DFT results

A thin (110)-oriented layer of Ti3WIr2 intermetallic (parent-cubic {110} orientation, thickness of about 9 Å, with replacement of the outermost iridium by rhodium) was studied in PBEsol, where its electron work function equals 4.49 eV. Within PBEsol, the (101) surface of La4YGa5 (P4/mmm) (7.2 Å film) is found to have a surface energy σ of 1.14 J m-2. Within r²SCAN, neutral lead on the iodine site (site 1 of 3) in triclinic Pb4AsI5 (P-1) (30-atom cell, chemical potentials of the pure elements) (remark: doubtful) is found to have a defect formation energy of 2.87 eV. Within HSE06, rhodium on the copper site in tetragonal barium copper oxide (BaCu2O2) (I41/amd) (on 1 of 12 sublattice sites) (remark: doubtful) is found to have a calculated largest energy gap near the Fermi level of 1.485 eV. Molybdenum on the tantalum site in rhombohedral Ta2V3Ni intermetallic (R-3m) (on 1 of 8 sublattice sites) was studied in PBEsol, where its mean density of states in a window of roughly ±0.4 eV centred on EF equals 1.135 states/eV per atom. Mo substituting for Ti in TiCu4 (I4/m) (1 in 6) was studied in PET-MAD-S 1.6 (machine-learned potential), where its substitution energy E_sub equals 1.86 eV. Bi substituting for Hf in HfPt2S6 (R-3) (1 in 4) was studied in r2SCAN+D3(BJ), where its lattice parameter a equals 6.122 angstrom, its c lattice constant equals 17.09 angstrom, its ⟨dNN⟩ (dopant site, 6-fold coordination) equals 2.669 angstrom and its ΔV_atom/V_atom equals 0.899 %. Within LDA, rhenium on the aluminum site in hexagonal Ti3Al intermetallic (P63/mmc) (on 1 of 6 sublattice sites) is found to have a substitution energy E_sub of 1.43 eV. Within r²SCAN, Pd5In2Ge (Pbam) is found to have a lattice parameter a of 5.613 angstrom, a b-axis lattice constant of 10.88 angstrom, a c lattice constant of 4.236 angstrom, a calculated density of 10.71 g cm⁻³, a mean distance to the closest neighbouring atom of 2.608 angstrom and a min. internuclear distance of 2.504 angstrom. The (110) surface of MnCo2Ga8 (Cmmm) (12.8 Å film) was studied in HSE06, where its calculated band gap equals 0.00 eV. Within PBEsol, neutral selenium on the zinc site (site 1 of 5) in rhombohedral Cd2Zn5S6Se (R3m) (42-atom cell, chemical potentials of the pure elements) is found to have a defect formation energy of 3.30 eV. Within MACE-MPA-0 (machine-learned potential), chromium on the vanadium site (site 4 of 4) in cubic V15Ru intermetallic (Pm-3m) (on 1 of 30 sublattice sites) is found to have a substitution energy E_sub of 0.03 eV. Within HSE06, cubic TaMnRuGa intermetallic (F-43m) is found to have a net magnetization of 0.25 μB per atom. CaCuSb (P63/mmc) was studied in optB88-vdW (remark: doubtful: the average over energy may be far from the value at the Fermi level itself, and can even change the other way), where its mean density of states in a window of roughly ±0.4 eV centred on EF equals 0.131 states/eV per atom. Within LDA, aluminum on the sulfur site (site 2 of 3) in monoclinic titanium sulfide (TiS3) (P21/m) (on 1 of 24 sublattice sites) (remark: doubtful: it includes the strain energy of another functional's geometry) is found to have a substitution energy E_sub of 0.85 eV. Within PBEsol, tetragonal zirconium niobium tantalum germanide (ZrNbTa2Ge2) (P4mm) is found to have an average volume per atom of 17.6 Å^3/atom. hexagonal Mn2AsSb (P-6m2) was studied in MACE-MPA-0 (machine-learned potential), where its average volume per atom equals 18.2 Å^3/atom. Within HISS+SOC, the (100) facet of tetragonal copper indium aluminum telluride (Cu2InAlTe4) (I-4) (9.1 Å thick film) is found to have a calculated band gap of 1.85 eV. MnP-type VS was studied in LDA, where its mean density of states in a window of roughly ±0.4 eV centred on EF equals 0.900 states/eV per atom. Within r2SCAN+SOC, the (110) surface of Mg3Au4Zn (P4/mmm) (11.5 Å film) is found to have a calculated band gap of 0.00 eV. Vanadium on the scandium site in wolframite-type ScNbO4 (P2/c) (on 1 of 4 sublattice sites) was studied in r2SCAN+D3(BJ), where its total magnetic moment per cell equals 2 Bohr magnetons and its maximum atom-resolved spin moment equals 1.607 Bohr magnetons. Within PBEsol, rhombohedral cesium chromium selenide (CsCrSe2) (R-3m) is found to have a maximum atom-resolved spin moment of 3.003 Bohr magnetons. Within r2SCAN+D3(BJ), a nanosheet of monoclinic Al2S2Se (C2/m) (1-layer) (remark: doubtful) is found to have a mh* (harmonic average over directions) of 0.430 m₀. Within PBEsol, Ag2Cu3AuI8 (C2) is found to have a mean density of states in a window of roughly ±0.4 eV centred on EF of 0.675 states/eV per atom and an E_mix (ref. AgCu2I4 and AgAu2I4, both I-4) of 1.587 meV/atom.